DFT results

With transition-state theory on r²SCAN+rVV10, we obtain for the reaction MoO2Cl* + H2 → MoHO2* + HCl on AlN(0001) terminated by 75% Al-NH2 and 25% Al-NH3, following the surface step N-H(s) + MoO2Cl2 → N-MoO2Cl(s) + HCl (A = 1.00 nm², P = 10 Pa) (remark: not checked against measurements; the adsorbed by-product has given its proton to another atom; the polar slab has an unscreened field; the precursor's own reaction is doubtful; the reference surface relaxed to a lower form) a base-10 logarithm of the per-site net rate in s⁻¹ at 150 °C, assuming no competing reactions of -16.3, a base-10 logarithm of the per-site net rate in s⁻¹ at 250 °C, assuming no competing reactions of -12.4, a base-10 logarithm of the per-site net rate in s⁻¹ at 350 °C, assuming no competing reactions of -10.0 and a base-10 logarithm of the per-site net rate in s⁻¹ at 450 °C, assuming no competing reactions of -8.4.
Calculations on EtI adsorbed on bare Co(0001) (coverage 1.19 per nm², intact) with r²SCAN+rVV10 (remark: at best metastable, as a reacted form is lower in r2SCAN+rVV10) yield a min. d(I–Co), adsorbate I to surface Co of 2.61 Å, a largest I-C bond length change upon adsorption of 0.084 Å, a largest change in C-C bond length on adsorption of -0.009 Å and a largest C-H bond length change upon adsorption of 0.006 Å.
With GGA-PBEsol, we obtain for off-center N on the Si site in TiSi2 (titanium disilicide) in Cmcm, No. 63 (Si (4c), 1NN: Si, 2.51 Å) (remark: not checked against measurements) a formation energy above that of the most favorable N site, at the Ti-rich extreme where the formation energy of a native defect falls to zero of 0.74 eV, a formation energy above that of the most favorable N site, at the Si-rich extreme where the formation energy of a native defect falls to zero of 2.51 eV and a relative formation energy of N (most stable site = 0) at chemical potentials midway between the two limits of 0.81 eV.
Calculations on dissociative electron ionisation of an isolated SiHBrI2 molecule into SiHI2⁺, atomic bromine and 2 outgoing electrons with PBE0-D3(BJ)//ωB97X-D3(BJ) (remark: not checked against measurements) yield a 0 K thermochemical limit for the reaction of 11.13 eV.
With harmonic transition-state theory on optB88-vdW//rev-vdW-DF2, we obtain for Cl loss from Ta(NH2)Cl2* to give Ta(NH2)Cl* and Cl* on the N-terminated (10-11) facet of epsilon-TaN (remark: the same calculation in rev-vdW-DF2 missed its lab check on barriers) a log₁₀ of the forward rate constant kf (s⁻¹) at 200 °C of 11.2, a log₁₀ of the forward rate constant kf (s⁻¹) at 300 °C of 11.5, a log₁₀ of the forward rate constant kf (s⁻¹) at 400 °C of 11.7 and a 300 °C reverse rate constant per site at unit coverages, log10(k/s⁻¹) of 6.2.
With PBE0-D3(BJ)//ωB97X-D3(BJ), we obtain for the gas-phase dissociation dmbd → CH3C(CH2)CCH2 + CH3 (parent molecule: 2,3-dimethyl-1,3-butadiene) (remark: not checked against measurements) an energy required to break the bond at T = 0 K of 3.71 eV.
Calculations on the gas-phase dissociation CO(OH)2 → HOCO2 + H (parent molecule: carbonic acid) with ωB97M-V//ωB97X-D3(BJ) (remark: not checked against measurements) yield an energy required to break the bond at T = 0 K of 4.69 eV.
With r²SCAN+SOC, we obtain for NiNbB2 in Pnma, No. 62 (r2SCAN-optimized geometry with lattice parameters b < a < c) a ρ₀λ product along a (constant mean free path approximation) of 15.3 ×10⁻¹⁶ Ω m², a b-axis ρ₀λ figure of merit in the constant-mean-free-path approximation of 21.5 ×10⁻¹⁶ Ω m², a product of bulk resistivity and electron mean free path for current along c, with constant mean free path of 48.1 ×10⁻¹⁶ Ω m² and a resistivity scaling figure of merit ρλ (constant-λ approximation, from orientation-averaged σ) of 22.7 ×10⁻¹⁶ Ω m².